First-principles data

Q: What does HSE06 give for a regular Ga-O bond near the interface of amorphous HfO2 on amorphous InGaZnO4 (1.4 Å into the amorphous InGaZnO4 from interface 2, total charge 0, reaction: among the atoms of Ga-O + H2, a step that breaks Ga-O and H-H and forms Ga-O, In-H, Zn-O and O-H) (remark: one path at one site in one model; not checked against measurements)?
A: The initial-state energy, E_IS, with the lone neutral site and H2 in the gas phase as the energy zero is 1.50 eV and the E_FS relative to neutral site + H2(g) is 1.31 eV.

Task: estimate the r²SCAN result for regular Hf–O bond near the interface between amorphous In3GaZn2O8 and amorphous HfO2 on top of it (1.7 Å into the amorphous HfO2 from interface 1, total charge 0, reaction: among the atoms of Hf-O + H2, a step that breaks Zn-O and H-H and forms In-H, Zn-O and O-H) (remark: one path at one site in one model; not checked against measurements).
Answer: initial-state energy, E_IS, with the lone neutral site and H2 in the gas phase as the energy zero 0.23 eV and E_FS relative to neutral site + H2(g) 0.12 eV

Task: estimate the RPBE result for near-interfacial oxygen vacancy in the Si4O5N2/Si(001) system (0.3 Å into the amorphous Si4O5N2 from interface 1, total charge 0, reaction: Si-Si + H2 → Si-H + H-Si) (remark: one path at one site in one model; not checked against measurements).
Answer: initial-state energy, E_IS, with the lone neutral site and H2 in the gas phase as the energy zero 0.86 eV, ΔE_TS vs. neutral site + H2(g) 2.34 eV and E_FS relative to neutral site + H2(g) 0.27 eV

Task: estimate the HISS result for a regular Si-Si bond near the SiO2/strained-Si0.75Ge0.25(001) interface (lattice-matched in plane to Si) (1.6 Å into the Si0.75Ge0.25 from interface 1, total charge 0, reaction: Si-Si + H2 → Si-H + H-Si) (remark: one path at one site in one model; the reactants have a lower arrangement; not checked against measurements).
Answer: initial-state energy, E_IS, with the lone neutral site and H2 in the gas phase as the energy zero 0.81 eV

Q: What does r²SCAN give for a vacant O site near the interface of SiO2 on the (001) surface of Si0.5Ge0.5 strained to Si (0.9 Å into the Si0.5Ge0.5 from interface 1, total charge 0, reaction: Si-Si + H2 → Si-H + H-Si) (remark: one path at one site in one model; the reactants have a lower arrangement; not checked against measurements)?
A: The initial-state energy, E_IS, with the lone neutral site and H2 in the gas phase as the energy zero is 0.18 eV.

Task: estimate the HSE06 result for a regular Si-O bond near the interface of SiO2 on Si(001) (0.7 Å into the amorphous SiO2 from interface 1, total charge 0, reaction: among the atoms of Si-O + H2, a step that breaks H-H and forms Si-H and O-H) (remark: one path at one site in one model; not checked against measurements).
Answer: initial-state energy, E_IS, with the lone neutral site and H2 in the gas phase as the energy zero 0.36 eV and E_FS relative to neutral site + H2(g) 1.94 eV

Task: estimate the r2SCAN+rVV10 result for an O vacancy near the interface of amorphous SiO2 on monolayer MoS2 (2.5 Å into the amorphous SiO2 from interface 1, total charge 0, reaction: Si-Si + H2 → Si-H + H-Si) (remark: one path at one site in one model; not checked against measurements).
Answer: initial-state energy, E_IS, with the lone neutral site and H2 in the gas phase as the energy zero -0.13 eV, ΔE_TS vs. neutral site + H2(g) 1.75 eV and E_FS relative to neutral site + H2(g) -1.70 eV

Task: estimate the r²SCAN result for O-vacancy defect near the interface of an amorphous HfO2 film on amorphous InGaZn4O7 (6.6 Å into the amorphous InGaZn4O7 from interface 2, total charge 0, reaction: the O vacancy + H2 → 2 H on its cations) (remark: one path at one site in one model; not checked against measurements).
Answer: initial-state energy, E_IS, with the lone neutral site and H2 in the gas phase as the energy zero 0.84 eV, ΔE_TS vs. neutral site + H2(g) 1.64 eV and E_FS relative to neutral site + H2(g) 0.34 eV

Q: What does HSE06 give for O-vacancy defect near the interface of an amorphous Al2O3 film on amorphous InGaZn4O7 (6.7 Å into the amorphous InGaZn4O7 from interface 2, total charge 0, reaction: the O vacancy + H2 → 2 H on its cations) (remark: one path at one site in one model; not checked against measurements)?
A: The initial-state energy, E_IS, with the lone neutral site and H2 in the gas phase as the energy zero is 0.76 eV and the ΔE_TS vs. neutral site + H2(g) is 1.58 eV.

Q: What does RPBE give for regular Al–O bond near the interface between amorphous InGa3Zn2O8 and amorphous Al2O3 on top of it (0.1 Å into the amorphous InGa3Zn2O8 from interface 1, total charge 0, reaction: among the atoms of Al-O + H2, a step that breaks In-O and H-H and forms In-H, Zn-O and O-H) (remark: one path at one site in one model; not checked against measurements)?
A: The initial-state energy, E_IS, with the lone neutral site and H2 in the gas phase as the energy zero is 1.79 eV and the E_FS relative to neutral site + H2(g) is 2.71 eV.

Task: estimate the HSE06 result for O-vacancy defect near the interface of an amorphous Al2O3 film on amorphous In3GaZn2O8 (0.4 Å into the amorphous In3GaZn2O8 from interface 1, total charge 0, reaction: the O vacancy + H2 → 2 H on its cations) (remark: one path at one site in one model; not checked against measurements).
Answer: initial-state energy, E_IS, with the lone neutral site and H2 in the gas phase as the energy zero 0.41 eV, ΔE_TS vs. neutral site + H2(g) 1.24 eV and E_FS relative to neutral site + H2(g) -0.14 eV

Q: What does RPBE give for a regular Si-O bond near the interface of amorphous SiO2 on amorphous InGaZnO4 (0.1 Å into the amorphous InGaZnO4 from interface 2, total charge 0, reaction: Si-O + H2 → Si-H + H-O) (remark: one path at one site in one model; an end point may not be fully relaxed; the path dips below its start; not checked against measurements)?
A: The initial-state energy, E_IS, with the lone neutral site and H2 in the gas phase as the energy zero is 0.67 eV.